Simulation summary

monoclinic GaAl3N3Sb (#8) by LDA (remark: doubtful) → D(E) averaged from about 0.2 eV below to about 0.2 eV above EF 0.384 states/eV per atom